1. (100) WMoGe2Si2 surface in C2/m, 16.2 Å thick film: GGA-PBE near-Fermi-level density of states (DOS, window half-width ≈ 0.2 eV) 0.486 states/eV per atom